## Ti2SiGe in P-6m2, (010) surface, 5.2 Å film
PBEsol results
WF: 3.88 eV

## PbSiGe2 in Cm, (010) facet, 8.4 Å film
r2SCAN results
WF: 4.71 eV

## NiSi, slab cut parallel to the (001) plane, about 11 Å thick, with Pt for the outermost Ni
PBEsol results
WF: 4.65 eV

## KHg2 in Imma, (110) facet, 6.5 Å film
PBEsol results
remark: doubtful
WF: 2.84 eV